Calculated properties

A (100) slab of TmNi₂P₂ in I4/mmm (film 3.8 angstroms in thickness) was studied in PBEsol, where its mean distance to the nearest neighbour equals 2.287 Å, its distance between the film's outermost nuclei equals 2.111 Å and its shortest distance between two atoms equals 2.174 Å.
The neutral platinum vacancy (next to 4 Ga and 8 Pt) in HfPt<sub>6</sub>Ga in P4/mmm, no. 123 (32-atom simulation cell, with respect to the elemental phases) was studied in r2SCAN+SOC (remark: doubtful: it includes the strain energy of another functional's geometry), where its formation energy equals 1.26 eV.
The (11-20) surface of La2ZnCrO6 in R-3 (11.1 Å film) was studied in PBEsol, where its surface energy equals 0.98 J/m².
Within r2SCAN+D3(BJ), the (11-20) surface of RbZnP in P-6m2 (10.1 Å film) is found to have an electron affinity of 2.06 eV.